First-principles data

[rev-vdW-DF2] Li3SbS4 [Pmn21]: net magnetic moment = 0.00 μB per atom
[PBEsol, Reuss's bound at 300 K] Ru2YSi2 [I4/mmm]: Reuss bulk modulus at 300 K by PBEsol = 158 GPa
[r2SCAN+rVV10] RbB2F7 [Cm]: density = 2.91 g/cm³, energy above competing phases = 8 meV/atom, cohesive energy = 5.13 eV/atom
[r2SCAN+rVV10] HfOBr [P4/nmm]: largest atomic moment = 0.31 μB, magnetisation = 0.00 T, lead of parallel spins over the best other order = -5.1 meV per magnetic atom
[HSE06 hybrid DFT] Ba2SmTaO6 [Pn-3] (remark: 4f levels left out): calculated least direct gap = 4.96 eV
[r2SCAN+rVV10] LaTcB2 [Amm2]: volume = 16.6 Å³ per atom
[r2SCAN meta-GGA] Pb3Th [Pm-3m]: resistivity at 300 K of a square wire 8 nm wide in r2SCAN = 38.3 μΩ cm
[r2SCAN meta-GGA] Li10Sc3TeBr17 [P2/m] (remark: without LO-TO splitting): highest zone-center phonon frequency = 363 cm⁻¹